Simulation summary

ScTe3 in #11 by r2SCAN+rVV10 → R at λ = 450 nm 37 %, R at λ = 550 nm 35 %, R at λ = 633 nm 41 %, R at λ = 650 nm 41 %
RhCaN in #123 by r²SCAN → R at λ = 450 nm 55 %, R at λ = 550 nm 64 %, R at λ = 633 nm 63 %, R at λ = 650 nm 62 %
Li4AgGaAl2 in P-4m2 by r²SCAN → R at λ = 450 nm 49 %, R at λ = 550 nm 38 %, R at λ = 633 nm 38 %, R at λ = 650 nm 39 %
PdZn2 in Cmcm by r²SCAN → R at λ = 450 nm 45 %, R at λ = 550 nm 66 %, R at λ = 633 nm 74 %, R at λ = 650 nm 75 %
La2Pt3AuGa4 in P-4m2 by r²SCAN → R at λ = 450 nm 50 %, R at λ = 550 nm 52 %, R at λ = 633 nm 62 %, R at λ = 650 nm 64 %
CuIr2Mg5 in #55 by r²SCAN → R at λ = 450 nm 55 %, R at λ = 550 nm 58 %, R at λ = 633 nm 62 %, R at λ = 650 nm 63 %
AlIn4Zr5 in #123 by r²SCAN → R at λ = 450 nm 46 %, R at λ = 550 nm 45 %, R at λ = 633 nm 48 %, R at λ = 650 nm 49 %
NbTaC2 in #160 by r²SCAN → R at λ = 450 nm 51 %, R at λ = 550 nm 54 %, R at λ = 633 nm 57 %, R at λ = 650 nm 58 %
ZnPd5Nb in #123 by r²SCAN → R at λ = 450 nm 64 %, R at λ = 550 nm 63 %, R at λ = 633 nm 63 %, R at λ = 650 nm 62 %
GaInSrBa in #38 by r²SCAN → R at λ = 450 nm 48 %, R at λ = 550 nm 50 %, R at λ = 633 nm 46 %, R at λ = 650 nm 46 %
AlAgMgBa in #160 by r²SCAN → R at λ = 450 nm 42 %, R at λ = 550 nm 42 %, R at λ = 633 nm 58 %, R at λ = 650 nm 58 %
MoTa2S6 in #12 by r2SCAN+rVV10 → R at λ = 450 nm 40 %, R at λ = 550 nm 41 %, R at λ = 633 nm 35 %, R at λ = 650 nm 34 %
Nb2N in #58 by r²SCAN → R at λ = 450 nm 49 %, R at λ = 550 nm 52 %, R at λ = 633 nm 52 %, R at λ = 650 nm 52 %
Au in #166 by r²SCAN → R at λ = 450 nm 42 %, R at λ = 550 nm 47 %, R at λ = 633 nm 92 %, R at λ = 650 nm 94 %
Pt4NiFe in #65 by r²SCAN → R at λ = 450 nm 67 %, R at λ = 550 nm 70 %, R at λ = 633 nm 70 %, R at λ = 650 nm 70 %
Ta2Y2C3 in #12 by r²SCAN → R at λ = 450 nm 37 %, R at λ = 550 nm 44 %, R at λ = 633 nm 41 %, R at λ = 650 nm 41 %
Ag2YLaAs4 in #99 by r²SCAN → R at λ = 450 nm 40 %, R at λ = 550 nm 42 %, R at λ = 633 nm 43 %, R at λ = 650 nm 43 %
Hf6C in P-31m by r²SCAN → R at λ = 450 nm 53 %, R at λ = 550 nm 53 %, R at λ = 633 nm 50 %, R at λ = 650 nm 50 %
antiperovskite InNd3N in #221 by r²SCAN → R at λ = 450 nm 51 %, R at λ = 550 nm 56 %, R at λ = 633 nm 60 %, R at λ = 650 nm 58 %
IrLaSr2 in #38 by r2SCAN+rVV10 → R at λ = 450 nm 50 %, R at λ = 550 nm 53 %, R at λ = 633 nm 55 %, R at λ = 650 nm 54 %
Cu4RhMg in #216 by r²SCAN → R at λ = 450 nm 66 %, R at λ = 550 nm 68 %, R at λ = 633 nm 67 %, R at λ = 650 nm 66 %
Ni3Yb2B6 in #65 by r²SCAN → R at λ = 450 nm 52 %, R at λ = 550 nm 55 %, R at λ = 633 nm 60 %, R at λ = 650 nm 60 %
V3SiC in #63 by r²SCAN → R at λ = 450 nm 47 %, R at λ = 550 nm 52 %, R at λ = 633 nm 57 %, R at λ = 650 nm 58 %
AuSb in #63 by r2SCAN+rVV10 → R at λ = 450 nm 65 %, R at λ = 550 nm 66 %, R at λ = 633 nm 68 %, R at λ = 650 nm 68 %